Calculations on BiRuF6 (R-3, no. 148) with HSE06 with independent particles yield an electronic permittivity by independent particles on HSE06's bands of 2.88 and an absorption coefficient at 193 nm on HSE06's bands of 25.92 per μm.